TiPt2Zn2(100) slab (C2/m), 9.2-Å-thick slab; r²SCAN+SOC; calculated band gap: 0.00 eV
CdSnS2(11-20) slab (P6_3mc), 10.2-Å-thick slab; HSE06 hybrid DFT; calculated band gap: 2.16 eV
SrMg2Pt (Cmcm), (001) surface, 12.2 Å film; HSE06 hybrid DFT; calculated band gap: 0.00 eV
LuMoO4Cl(010) slab (P-1), 11.9-Å-thick slab; mTASK; calculated band gap: 4.11 eV
Sr2CuF8 (C2/m); HSE06 hybrid DFT; calculated band gap: 1.33 eV
HfZr4Zn5 (P4/mmm); BEEF-vdW; calculated band gap: 0.00 eV
Co3AlCu3 (Cm); r2SCAN meta-GGA; calculated band gap: 0.00 eV
PbGeTeO6(11-20) slab (P312), 10.2-Å-thick slab; HSE06 hybrid DFT; calculated band gap: 4.03 eV
LaO2(010) slab (C2/m), 4.1-Å-thick slab; DFT-LDA; calculated band gap: 2.88 eV
PdPS (Pbcn), sheet, 2 layers; SCAN+rVV10; calculated band gap: 1.46 eV; vs observed: bulk PdPS (Pbcn): optical gap = 1.38 eV (single crystal, 298 K, optical transmission)
Zn2AlGa3Se8 (R-3m); HSE06 hybrid DFT; calculated band gap: 1.47 eV
CoPtCu2 (I4/mmm), (100) surface, 5.5 Å film; PBEsol+DMFT; calculated band gap: 0.00 eV
ZrPd2Au (I4/mmm); DFT (PBEsol); calculated band gap: 0.00 eV
RuCoNi2(11-20) slab (R-3m), 3.8-Å-thick slab; HSE06 hybrid DFT; calculated band gap: 0.00 eV
Pb2RuBiO6, film with its surfaces parallel to the (001) planes, slab thickness of about 8 Å, indexed in the ordered cell, Pb atoms nearest the surface replaced with Sr; DFT (PBEsol) (remark: doubtful: the gap is so narrow that the bands may be crossed or inverted); calculated band gap: 0.05 eV
Ba3Al4 (Immm); HSE06 hybrid DFT; calculated band gap: 0.00 eV